Compound  Symmetry  Case  experiment  Theory  Remark  Result
iron cobalt germanide FeCo2Ge2  Pmma, No. 51  Zn_Co (11-fold site), substitution level 1/12  -  DFT-r2SCAN  -  lattice parameter a 5.003 angstrom; unit cell dimension b 3.802 angstrom; lattice parameter c 6.751 angstrom; ⟨d⟩ from the doped site to its 11 NNs 2.558 angstrom; atomic volume change ΔΩ/Ω0 1.330 %
D019 Ir3W  P63/mmc, No. 194  Ta_W, doped with 25% tantalum  -  DFT-r2SCAN  -  lattice parameter a 5.527 angstrom; lattice parameter c 4.418 angstrom; ⟨d⟩ from the doped site to its 12 NNs 2.755 angstrom; atomic volume change ΔΩ/Ω0 0.574 %
titanium vanadium chloride TiVCl6  C2/m, No. 12  Mn_V, substitution level 1/4  -  r2SCAN+rVV10  -  lattice parameter a 6.126 angstrom; unit cell dimension b 10.60 angstrom; lattice parameter c 5.930 angstrom; ⟨d⟩ from the doped site to its 6 NNs 2.501 angstrom; atomic volume change ΔΩ/Ω0 1.010 %
intermetallic Mg6AuZn  I4/mmm, No. 139  -  -  DFT-r2SCAN  -  lattice parameter a 4.594 angstrom; lattice parameter c 15.04 angstrom; calculated density 4.271 g/cm³; avg. NN distance rNN 2.888 angstrom; shortest nearest-neighbor distance 2.804 angstrom
titanium nitride  -  -  a = 4.23 Å  DFT-PBEsol  -  lattice parameter a 4.204 angstrom
K2Li2SnTe4  Fmm2  -  -  DFT-PBEsol  -  lattice parameter a 12.17 angstrom; unit cell dimension b 12.26 angstrom; lattice parameter c 7.396 angstrom; calculated density 4.340 g/cm³; avg. NN distance rNN 2.934 angstrom; shortest nearest-neighbor distance 2.746 angstrom
In2ZnSiO6  R-3, No. 148  Ge_Si, substitution level 1/4  -  DFT-r2SCAN  -  lattice parameter a 5.293 angstrom; lattice parameter c 13.08 angstrom; ⟨d⟩ from the doped site to its 6 NNs 1.891 angstrom; atomic volume change ΔΩ/Ω0 1.702 %
Cs2MnF5  P4/mmm  -  a = 6.42, c = 4.229 Å (298 K, X-ray diffraction)  DFT-HSE06  not the ground state  lattice parameter a 6.467 angstrom; lattice parameter c 4.284 angstrom
AgInSe2  R-3m  Be substituting for In, 1 in 7  -  DFT-r2SCAN  -  lattice parameter a 3.959 angstrom; lattice parameter c 19.99 angstrom; ⟨d⟩ from the doped site to its 6 NNs 2.668 angstrom; atomic volume change ΔΩ/Ω0 -0.535 %
Sc2Co3Si  P63/mmc  Ge substituting for Si, 1 in 6  -  DFT-r2SCAN  -  lattice parameter a 4.985 angstrom; lattice parameter c 7.448 angstrom; ⟨d⟩ from the doped site to its 6 NNs 2.417 angstrom; atomic volume change ΔΩ/Ω0 0.546 %
intermetallic Au2Cu2Sn  P4/mbm, No. 127  Pb_Sn, substitution level 1/6  -  DFT-r2SCAN  -  lattice parameter a 7.039 angstrom; lattice parameter c 3.341 angstrom; ⟨d⟩ from the doped site to its 4 NNs 2.783 angstrom; atomic volume change ΔΩ/Ω0 0.817 %
intermetallic NiAgCu3  Cm, No. 8  -  -  DFT-r2SCAN  -  lattice parameter a 4.545 angstrom; unit cell dimension b 2.625 angstrom; lattice parameter c 10.59 angstrom; calculated density 9.482 g/cm³; avg. NN distance rNN 2.516 angstrom; average bond length from Ag to its 12 closest atoms 2.675 angstrom
NbSi2  P3112  -  -  DFT-r2SCAN  -  lattice parameter a 4.794 angstrom; lattice parameter c 6.582 angstrom
intermetallic ScHfIr2  P4/mmm, No. 123  Ti_Sc, substitution level 1/8  -  DFT-r2SCAN  -  lattice parameter a 3.116 angstrom; lattice parameter c 6.957 angstrom; ⟨d⟩ from the doped site to its 14 NNs 2.964 angstrom; atomic volume change ΔΩ/Ω0 -0.896 %
Ga4NP2Sb  P3m1, No. 156  -  -  DFT-r2SCAN  -  lattice parameter a 3.805 angstrom; lattice parameter c 12.67 angstrom; calculated density 4.982 g/cm³; avg. NN distance rNN 2.246 angstrom; shortest nearest-neighbor distance 1.948 angstrom
strontium silver copper germanide SrAgCuGe2  I-4m2, No. 119  Al_Ge, doped with 10% aluminum  -  DFT-r2SCAN  -  lattice parameter a 4.377 angstrom; lattice parameter c 10.47 angstrom; ⟨d⟩ from the doped site to its 5 NNs 2.545 angstrom; atomic volume change ΔΩ/Ω0 0.166 %
Ba4Se2IBr  P2/m  -  -  DFT-r2SCAN  -  lattice parameter a 8.169 angstrom; unit cell dimension b 4.725 angstrom; lattice parameter c 8.326 angstrom
TaHfSSe3  P3m1, No. 156  F_S, substitution level 1/4  -  r2SCAN+D3(BJ)  -  lattice parameter a 3.588 angstrom; lattice parameter c 12.28 angstrom; ⟨d⟩ from the doped site to its 3 NNs 2.500 angstrom; atomic volume change ΔΩ/Ω0 -0.086 %
intermetallic Mg2RuIn  Cmcm, No. 63  -  -  DFT-r2SCAN  -  lattice parameter a 4.605 angstrom; unit cell dimension b 8.011 angstrom; lattice parameter c 8.370 angstrom; calculated density 5.690 g/cm³; avg. NN distance rNN 2.697 angstrom; average bond length from In to its 3 closest atoms 2.664 angstrom
niobium aluminum carbide Nb3Al2C  P4132, No. 213  In_Nb, substitution level 1/12  -  DFT-r2SCAN  -  lattice parameter a 7.121 angstrom; ⟨d⟩ from the doped site to its 2 NNs 2.362 angstrom; atomic volume change ΔΩ/Ω0 1.117 %
intermetallic NbW  P4/nmm, No. 129  -  -  DFT-r2SCAN  -  lattice parameter a 3.214 angstrom; lattice parameter c 6.507 angstrom
BaCu2P2  P4/nmm  -  -  DFT-r2SCAN  -  lattice parameter a 4.290 angstrom; lattice parameter c 9.910 angstrom; calculated density 5.943 g/cm³; avg. NN distance rNN 2.602 angstrom; shortest nearest-neighbor distance 2.398 angstrom
wolframite-type scandium niobate  -  Ta_Sc, substitution level 1/4  -  DFT-HSE06  -  lattice parameter a 4.791 angstrom; unit cell dimension b 5.690 angstrom; lattice parameter c 5.145 angstrom; ⟨d⟩ from the doped site to its 6 NNs 1.998 angstrom; atomic volume change ΔΩ/Ω0 1.125 %
titanium monosilicide  Cmmm, No. 65  -  TiSi (Pnma): density 4.21 g/cm³ (X-ray)  DFT-r2SCAN  -  lattice parameter a 3.655 angstrom; unit cell dimension b 4.134 angstrom; lattice parameter c 3.805 angstrom; calculated density 4.388 g/cm³; avg. NN distance rNN 2.638 angstrom; shortest nearest-neighbor distance 2.638 angstrom